First-principles data

the reaction Ru(CH2CHCHCH2)(CO)3* → Ru(CH2CHCHCH2)(CO)2* + CO* on Ru(0001) precovered with 10.1 H per nm², 1.59 nm² cell
functional: harmonic transition-state theory on rev-vdW-DF2
remark: this method missed its lab check on clean surfaces' barriers; the search may have missed a lower arrangement of the layer; may be too fast, as any rise to the separated fragments isn't counted
log10 of the reactive sticking probability at 300 °C, assuming no blocking by the layer: 0.0